Computed values

formula & symmetry & experiment & functional & heat of formation [eV/atom] \\
\hline
Cu6Au2Al & C2/m & - & r²SCAN & -0.05 \\
MgAu$_{6}$Ge & P4/mmm & - & r²SCAN & -0.11 \\
CsLaSiS4 & P21/m & - & r²SCAN+rVV10 & -1.74 \\
TiV$_{2}$MoO$_{6}$ & R3 & - & r²SCAN+U & -2.56 \\
Ca$_{2}$Pt$_{2}$Al & C2/c & - & r²SCAN & -1.09 \\
RbRuIrAs2 & I-4m2 & - & r²SCAN & -0.57 \\
Ba$_{2}$YWO$_{6}$ & R-3m & - & r²SCAN+U & -3.16 \\
EuCuP$_{2}$O$_{7}$ & P-1 & - & r²SCAN & -2.45 \\
Ba2Mg3Ga & R-3m & - & r²SCAN & -0.17 \\
SrCaCu2O4 & Amm2 & - & r²SCAN & -1.95 \\
Ra$_{3}$Am$_{2}$O$_{5}$Te & Pmmm & - & r²SCAN & -2.77 \\
Ca$_{2}$Pt$_{4}$Ge$_{3}$Sb & P-4m2 & - & r²SCAN & -0.79 \\
Na$_{2}$SrCl$_{4}$ & Cmcm & - & r²SCAN+rVV10 & -2.45 \\
Zr$_{4}$PdN$_{2}$ & Cmcm & - & r²SCAN & -1.35 \\
AgPd$_{6}$Se$_{8}$ & R-3 & - & r²SCAN & -0.24 \\
Sc$_{4}$Pt$_{2}$Ag$_{3}$ & P-3m1 & - & r²SCAN & -0.69 \\
La$_{6}$RuIr$_{2}$ & P2$_{1}$/c & - & r²SCAN & -0.52 \\
NbNi$_{14}$Si & P4/mmm & - & r²SCAN & -0.12 \\
In$_{3}$O$_{3}$N & Ima2 & - & r²SCAN & -1.29 \\
Mg4Pt2GeSi & P-6m2 & - & r²SCAN & -0.63 \\
MgBr$_{2}$·6H$_{2}$O & C2/m & formation enthalpy -575.4 kcal/mol for MgBr2(H2O)6 (298 K) & r²SCAN+rVV10 & -1.21 \\
C$_{6}$H$_{8}$I$_{4}$N$_{4}$Pb & C2/c & - & r²SCAN+rVV10 & -0.21 \\
CrPd$_{6}$Sb & P4/mmm & - & r²SCAN & -0.27 \\
ordered Ta$_{2}$Ga$_{0.5}$Al$_{0.5}$C & P-6m2 & - & r²SCAN & -0.58 \\